DFT results

| formula | space group | system | theory | remark | result |
|---|---|---|---|---|---|
| ordered Hf₀.₅Zr₀.₅O₂ | Pc | complex of Mg at the Hf position and an interstitial H atom, total magnetization (μB): 1 for q = -2, 0 for q = -3 | HISS + one-dimensional multiphonon theory with HSE06 coupling | one charge is never the lowest (negative U); the pair isn't bound at some charges; one vibration describes it poorly; from an extrapolated curve; such values missed their lab check badly, and real capture can be far faster | electron-capture cross section of the -2 charge state at 300 K, direct multiphonon process 1.8e-23 cm² |
| β-Si₃N₄(0001) with surface densities of 6.0 nm⁻² for NH₂ and 6.0 nm⁻² for NH | - | band of the umbrella of CH3 bonded to C (mixed with the wag of CH2 bonded to C and N; one mode per cell) at the reacting site after the step N-Hf(NH2)(NEtMe)2* + NH3 → N-Hf(NH2)2(NEtMe)* + HNEtMe (earlier: Hf(NEtMe)4 binds at N-H and loses NEtMe as HNEtMe, then NH3 replaces the grafted group's NEtMe with NH2, releasing HNEtMe), A_cell = 1.5 nm² | r²SCAN+rVV10 | not checked against measurements; the product may have lower forms | IR band intensity per simulation cell (electric field along the surface normal) 0.4 km/mol |
| orthorhombic Ca₂Pt₂Cd | Immm | - | PBEsol | not checked against measurements | ballistic conductance per unit area across the (111) plane 0.568 ×10¹⁵ S/m²; mean ballistic G/A, averaged over all planes 0.525 ×10¹⁵ S/m² |
| amorphous gallium zinc oxide with an atomic Ga:Zn ratio of 1:5 | - | O atom (neighbours Zn at 1.93 Å (which has 4 O), Zn at 1.94 Å (4 O), Zn at 1.96 Å (4 O), Zn at 2.06 Å (5 O); 3.55 Å from the defect) at an O vacancy (charge 0; the missing O was bonded to 4 Zn; nearest metals Zn at 1.5 Å, Zn at 1.6 Å, Zn at 2.3 Å, Zn at 2.4 Å and Zn at 3.6 Å), smeared by 1 eV, energy axis anchored to the peak position measured for ZnO | LAK with a full core hole on r²SCAN geometries | not checked against measurements; a learned potential made the glass | σ_peak (O K-edge absorption, 1st of 4 peaks) 0.86 Mb; O K-edge absorption cross section at the 2nd of 4 peaks 0.90 Mb; O K-edge XAS peak height (absolute cross section, 3rd of 4 peaks) 0.88 Mb; absolute height of the 4th of 4 oxygen K-edge XAS peaks 0.41 Mb |